Calculated properties

1. K3Ag6NbP2S12 in I222: DFT (PBE) average bond length from Nb to its 4 closest atoms 2.293 Å
2. fergusonite YNbO4: DFT (PBE) average bond length from Nb to its 4 closest atoms 1.892 Å